Formula, Space group, Method, Result
V2MnB2, Immm, r²SCAN, quadrupole coupling size (Mn) 11.1 MHz; highest NQR line (Mn) 3.25 MHz; field gradient Vzz (B) 0.21 ×10²¹ V/m²; field gradient's asymmetry (B) 0.58; quadrupole coupling size (B) 0.210 MHz; highest NQR line (B) 0.111 MHz
Ti3Zn, Pm-3n, r²SCAN, quadrupole coupling size (Zn) 0.425 MHz; highest NQR line (Zn) 0.127 MHz
C12H30Cl3CoN6, R-3, r2SCAN+rVV10, quadrupole coupling size (Co) 23.2 MHz; highest NQR line (Co) 4.96 MHz
SrCo2Ga, R-3m, r²SCAN, quadrupole coupling size (Co) 21.8 MHz; highest NQR line (Co) 4.67 MHz; field gradient Vzz (Ga) 14.6 ×10²¹ V/m²; field gradient's asymmetry (Ga) 0.00; quadrupole coupling size (Ga) 60.5 MHz; highest NQR line (Ga) 30.3 MHz
BiGa2AlSe6, C2/c, r2SCAN+rVV10, quadrupole coupling size (Ga) 27.0 MHz; highest NQR line (Ga) 13.7 MHz; field gradient Vzz (Al) -1.49 ×10²¹ V/m²; field gradient's asymmetry (Al) 0.38; quadrupole coupling size (Al) 5.29 MHz; highest NQR line (Al) 1.55 MHz
CsTc(SO4)2, P-3, r²SCAN, quadrupole coupling size (Tc) 62.4 MHz; highest NQR line (Tc) 10.4 MHz; field gradient Vzz (S) -3.02 ×10²¹ V/m²; field gradient's asymmetry (S) 0.35; quadrupole coupling size (S) 5.06 MHz; highest NQR line (S) 2.58 MHz
CsGeIBr2, P4/mmm, r2SCAN+rVV10, quadrupole coupling size (Ge) 12.7 MHz; highest NQR line (Ge) 2.12 MHz; field gradient Vzz (I) 46.2 ×10²¹ V/m²; field gradient's asymmetry (I) 0.00; quadrupole coupling size (I) 769 MHz; highest NQR line (I) 231 MHz
KAlBr6, P1, r2SCAN+rVV10, quadrupole coupling size (Al) 3.30 MHz; highest NQR line (Al) 0.923 MHz
BaScIn2, P4/mmm, r²SCAN, quadrupole coupling size (Sc) 13.4 MHz; highest NQR line (Sc) 2.86 MHz; field gradient Vzz (In) -1.85 ×10²¹ V/m²; field gradient's asymmetry (In) 0.00; quadrupole coupling size (In) 34.6 MHz; highest NQR line (In) 5.76 MHz
KLiReBr6, P-31c, r2SCAN+rVV10, quadrupole coupling size (Li) 0.012 MHz; highest NQR line (Li) 0.006 MHz; field gradient Vzz (Re) -0.30 ×10²¹ V/m²; field gradient's asymmetry (Re) 0.06; quadrupole coupling size (Re) 13.9 MHz; highest NQR line (Re) 4.17 MHz
La2BiAsO6, Cmc21, r²SCAN, quadrupole coupling size (Bi) 257 MHz; highest NQR line (Bi) 40.6 MHz; field gradient Vzz (As) -24.5 ×10²¹ V/m²; field gradient's asymmetry (As) 0.07; quadrupole coupling size (As) 184 MHz; highest NQR line (As) 92.3 MHz
HfZrCu6, Pmm2, r²SCAN, quadrupole coupling size (Zr) 22.2 MHz; highest NQR line (Zr) 6.24 MHz